Q: What does WC give for zincblende SiGe (+1.5% biaxial strain in the (001) plane, other dimensions held) (remark: doubtful: the result may have an error that comes from the set-up or the analysis)?
A: The effective mass of electrons is 0.28 m₀.

Task: estimate the GGA-PBE result for titanium dioxide (space group Pnma, No. 62).
Answer: effective mass of electrons 2.50 m₀
Experiment gives TiO2 (anatase, I41/amd) an electron mass of 1 m_e (smallest effective mass, slightly oxygen-deficient).

Task: estimate the LDA result for InGa2AlO6 (space group Cm, No. 8) (+2% uniaxial strain along [001], other dimensions held).
Answer: effective mass of electrons 0.23 m₀

Q: What does GGA-PBE give for scandium niobate (space group P-4m2, No. 115) (at 4 GPa) (remark: doubtful)?
A: The effective mass of electrons is 0.63 m₀.

Task: estimate the r²SCAN result for BST50 (space group Fm-3m, No. 225) (+0.5% uniaxial strain along [110]).
Answer: effective mass of electrons 0.62 m₀

Q: What does GGA-PBE give for lutetium tantalate (space group P-4m2, No. 115) (remark: doubtful)?
A: The effective mass of electrons is 0.68 m₀.

Q: What does AM05 give for Pb2HfTiO6 (space group Amm2, No. 38) (remark: doubtful)?
A: The effective mass of electrons is 1.03 m₀.

Task: estimate the GGA-PBEsol result for B4PN3 (space group P-43m, No. 215).
Answer: effective mass of electrons 0.35 m₀

Q: What does TPSS give for Ga2AlSbAs2 (space group I-4m2, No. 119)?
A: The effective mass of electrons is 0.04 m₀.

Task: estimate the r²SCAN result for ZrGeSiO6 (space group P2, No. 3) (on the lattice of TiGeSiO6).
Answer: effective mass of electrons 0.60 m₀

Q: What does rVV10 give for Ge2Sc2Te5 (space group P-3m1, No. 164)?
A: The effective mass of electrons is 0.52 m₀.

Task: estimate the PBE+D3(BJ) result for magnesium germanium nitride (space group P3m1, No. 156).
Answer: effective mass of electrons 0.13 m₀